Simulation summary

Task: estimate the LAK result for orthorhombic La₃B₂N₄ (Immm) (crystal structure from r²SCAN, cell edges a, b, c in order of increasing length).
Answer: ρλ along the a axis at constant λ 32.4 ×10⁻¹⁶ Ω m², product of bulk resistivity and electron mean free path for current along b, with constant mean free path 45.0 ×10⁻¹⁶ Ω m², ρ₀λ product along c (constant mean free path approximation) 78.7 ×10⁻¹⁶ Ω m² and resistivity scaling figure of merit ρλ (constant-λ approximation, from orientation-averaged σ) 45.6 ×10⁻¹⁶ Ω m²